## polar orthorhombic (Pca21) ZrO2 with Ba on 3.12% of the cation sites and compensating vacancies on 1.56% of the O sites, (111) film at -2% biaxial strain, one quasi-random Zr31BaO63 cell, single domain, axis 1 the long one and 3 along the polarization as counted from fluorite
DFT (LDA) results
remark: not checked against measurements
elastic stiffness coefficient c11 (Voigt notation): 414 GPa
elastic stiffness coefficient c22 (Voigt notation): 358 GPa
elastic stiffness coefficient c33 (Voigt notation): 328 GPa
elastic stiffness coefficient c23 (Voigt notation): 117 GPa
elastic stiffness coefficient c13 (Voigt notation): 136 GPa
elastic stiffness coefficient c12 (Voigt notation): 176 GPa

## substitutional N at the O site in a-InGaZnO with In:Ga:Zn = 2:1:2, O site originally coordinated by Zn (1.98 Å) and two In (2.08, 2.09 Å), EF at the CBM, referenced to ½N2 and ½O2
DD-PBE0 results
remark: a learned potential made the glass; not checked against measurements, and a related check on crystals missed; a single hole may be bound too weakly; one site in one model
E^f (q = 0): 4.50 eV

## pseudomorphic V on bare TiC(100)
DFT-PBEsol results
remark: the same calculation in r2SCAN+rVV10 missed its lab check on wetting
energy per atom to add ML 1, referenced to strain-free bulk metal (negative if wetting): 1.05 eV
layer 2 addition energy per atom, relative to the equilibrium bulk metal: -0.39 eV
layer 3 addition energy per atom, relative to the equilibrium bulk metal: -0.21 eV
first-monolayer wetting energy per unit area relative to the bulk metal (negative = wetting): 1.80 J/m^2

## electron-impact ion-pair formation from gas-phase GeHBr3 giving GeHBr2⁺ and Br⁻
CCSD(T)//ωB97X-D3(BJ) results
remark: not checked against measurements
thermochemical threshold at 0 K: 7.93 eV

## C2H4 on (010)-oriented ScSi with a mixed Sc/Si terminating layer (crystal axes chosen so that c < a < b)
rev-vdW-DF2 results
closest C(ads)–Sc(surf) contact: 2.27 Å
length of the longest C-H bond within the adsorbed species: 1.12 Å
d(C–C) in the adsorbate: 1.47 Å

## amorphous In-Ga-Zn-O (In:Ga:Zn = 3:1:1), In atom (bonded to 6 O; 3.81 Å from the defect) at an O vacancy holding one H (charge -1; as H on metal; the missing O was bonded to 2 In and 2 Zn; nearest metals Ga at 1.6 Å, In at 1.6 Å, Zn at 2.1 Å, Ga at 3.2 Å and Zn at 3.4 Å)
DFT-r2SCAN results
remark: not checked against measurements; a learned potential made the glass; it may ionize in a larger cell; metals trap two of the electrons, and in HSE06 such forms are almost never as stable as charge +1; without the cell's charged background, about 0.2 eV higher per unit of positive charge; with the core hole its sign may differ
In 1s BE shift (initial state only) vs. mean In BE of the defect-free film: -0.11 eV
defect-induced initial-state shift in the In 1s binding energy of the same atom: -0.03 eV

## pair of neutral Mn and Te atoms in vacuum, lowest electronic state located, positive if the negative end points away from Te
scalar-relativistic r2SCAN results
permanent dipole moment (PDM) at R = 2.2 Å: -4.64 D

## gaseous TeHBr, name: bromohydridotellurium
binary-encounter-Bethe (BEB) theory on Hartree-Fock orbitals with an ωB97M-V threshold results
remark: not checked against measurements
total electron-impact ionization cross section at 70 eV: 9.49 Å²
total electron-impact ionization cross section at 100 eV: 8.69 Å²
total electron-impact ionization cross section at 200 eV: 6.31 Å²
total electron-impact ionization cross section at 500 eV: 3.46 Å²
total electron-impact ionization cross section at 1000 eV: 2.04 Å²

## Gd,Ce-codoped polar orthorhombic (Pca2_1) ZrO2 with Gd on 6.25% and Ce on 3.12% of the cation sites and compensating vacancies on 1.56% of the O sites, fully relaxed, one Zr29Gd2CeO63 SQS, uniform shift-across (SA) switching path through Pbcm, O passing through the cation planes
r2SCAN+rVV10 results
remark: not checked against measurements
polarisation switching barrier: 129.4 meV per formula unit
E_reversed − E_initial (dopants fixed in place): 16.9 meV per formula unit
spontaneous polarization Ps (half the switched charge along c): 68.1 μC cm⁻²

## gaseous RhFCl, name: chlorofluororhodium
ωB97M-V//ωB97X-D3(BJ) results
remark: a ground state's spin is unsure
energy change of the cation on relaxation from the neutral geometry: -0.26 eV

## reaction dmap* → CH3N(CH3)CH2C(CH3)O* + H* on Ni-terminated δ-Ni2Si(100) (axes b < a < c), dmap: 1-dimethylamino-2-propoxide
RPBE//rev-vdW-DF2 results
transition-state energy relative to the adsorbed reactant: 1.19 eV

## dissociative attachment process e + GeH2F → F + GeH2⁻ in the gas phase
PBE0-D3(BJ)//ωB97X-D3(BJ) results
remark: not checked against measurements
thermochemical threshold at 0 K: 3.04 eV

## a free-standing (101) film of 7 cation layers cut from rutile (P42/mnm) SnO2, bare
r2SCAN+rVV10 results
remark: not checked against measurements; the k-mesh can miss a band edge
E_vac − E_VBM averaged over both surfaces: 7.54 eV
E_vac − E_CBM averaged over both faces: 6.19 eV
calculated band gap (counting any surface states): 1.35 eV

## initially bare β-Si3N4(10-10) surface after substitution of 3 F for each of 4.5 N atoms per nm², lateral cell area of 1.32 nm²
r2SCAN+rVV10 results
remark: a rebuilt layer, which a real surface needn't reach
change in the vacuum level from the unmodified surface, with potentials aligned deep in the slab: 0.79 eV

## substitutional defect Ti_Se in an unsupported 1T-PtSe2 sheet one monolayer thick
DFT-HSE06 results
remark: the same atoms are lower as another defect; such sites, shapes and spins missed their lab check
total spin magnetisation (q = -1): 1 μB
separation between the Ti atom and its closest neighbour, Pt, for q = -1: 2.43 Å
q_Bader(Ti), charge state -1: 1.44 e

## aluminium nitride in P63mc, #186, ordered alloy with B substituting for 1 of 8 Al atoms, B4 parent lattice, cell formula Al7BN8, cell symmetry P3m1, total charge 0, tensile axis [0001], uniaxial stress conditions
DFT-PBEsol results
remark: not checked against measurements; earlier instabilities weren't tested; the crystal gives way abruptly
ideal tensile strength (first maximum of the true stress): 29.7 GPa
nominal tensile strain at the stress maximum: 10 %

## amorphous In-Ga-Zn-O (In:Ga:Zn = 3:1:2), Ga atom (neighbours O at 1.83, 1.84, 1.88 and 1.96 Å; nearest metal Zn at 2.91 Å; 2.88 Å from the defect) at interstitial H (charge +1; as a hydroxyl; nearest metals In at 2.6 Å, In at 2.7 Å, Ga at 2.9 Å, In at 3.0 Å and Ga at 3.1 Å)
DFT-r2SCAN results
remark: not checked against measurements; a learned potential made the glass; without the cell's charged background, about 0.2 eV higher per unit of positive charge; with the core hole its sign may differ
Ga 1s BE shift (initial state only) vs. mean Ga BE of the defect-free film: 0.12 eV
defect-induced initial-state shift in the Ga 1s binding energy of the same atom: 0.32 eV

## α-stannous oxide in P4/nmm, #129, vanadium-on-Sn substitution, dopant-favourable growth limit, (Δμ_V, Δμ_Sn) = (-2.4, 0) eV with respect to the elements
r2SCAN+rVV10 with HSE06 band edges results
remark: an unsure finite-size correction; not checked against measurements
defect formation energy ΔHD,q (q = +1, EF = EV): 1.67 eV
defect formation energy ΔHD,q (q = 0, EF = EV): 1.81 eV
defect formation energy ΔHD,q (q = -1, EF = EV): 2.88 eV
defect formation enthalpy with the Fermi energy at midgap: 1.80 eV

## gaseous SnOF2, name: difluorooxotin
binary-encounter-Bethe (BEB) theory on Hartree-Fock orbitals with an ωB97M-V threshold results
remark: not checked against measurements
total electron-impact ionization cross section at 100 eV: 6.37 Å²
total electron-impact ionization cross section at 200 eV: 5.60 Å²
total electron-impact ionization cross section at 500 eV: 3.58 Å²
total electron-impact ionization cross section at 1000 eV: 2.25 Å²

## ionization of [Ce(HSO4)(H2O)7]²⁺ in water to H⁺ and the conjugate base [Ce(SO4)(H2O)7]⁺, ligand, in any protonation state: sulfate
PBE0-D3(BJ)/SMD//B3LYP-D4 with 12 explicit outer waters results
remark: the same calculation in ωB97M-V/SMD missed its lab check; the method's mean absolute error on like measurements is 2.2 log units
ionisation constant pKa at 25 °C: -2.1

## fluorine-passivated α-Al2O3(0001) with 10.2 fluorine atoms per nm², reaction Al* + F* + C2H6(g) → Al(C2H5)* + HF(g) at a top Al atom (originally bonded to 3 F and 3 O), on a reconstructed surface, cell area 1.37 nm²
HSE06-D3(BJ)//r2SCAN+rVV10 results
remark: not checked against measurements; a state may be metastable; the starting site has a lower form; the surface has many rebuilt forms, and lower ones may exist
ΔE_uptake of the ligand: 1.70 eV

## amorphous In-Ga-Zn-O (In:Ga:Zn = 1:1:2), In atom (neighbours O at 2.11, 2.14, 2.21, 2.24, 2.31 and 2.40 Å; nearest metal Zn at 2.90 Å; 3.91 Å from the defect) at an O vacancy (charge +1; the missing O was bonded to 2 In and 2 Zn; nearest metals Zn at 2.0 Å, In at 2.1 Å, In at 2.3 Å, Zn at 2.4 Å and In at 3.2 Å)
LAK on r2SCAN geometries results
remark: not checked against measurements; a learned potential made the glass; the isotropic part lacks core polarization; this form is never the stable one in HSE06
¹¹⁵In Fermi contact hyperfine coupling: 86.0 MHz
smallest-magnitude principal value of the ¹¹⁵In hyperfine tensor: 84.0 MHz
¹¹⁵In HFCC (intermediate-magnitude principal component): 85.0 MHz
principal ¹¹⁵In hyperfine coupling constant of greatest magnitude: 88.0 MHz

## intermediate in the aqueous oxidation of the Si-Si bond of Si(SiH3)(CH3)(OH)-SiH3 (a cluster model of silicon with carbon) by HO2⁻, 3 further explicit waters, etchant at 1 mol/L, multistep oxidation; at this point: adduct
B3LYP-D4/C-PCM results
silicon–silicon separation along the bond to the leaving group: 2.392 Å

## gaseous AlBr3, the monomer of Al2Br6, from the crystal with space group P21/c, 2 formula units per primitive cell
rev-vdW-DF2 results
total dipole moment μ_tot: 0.00 D
smallest harmonic vibrational wavenumber ν̃_min: 87 1/cm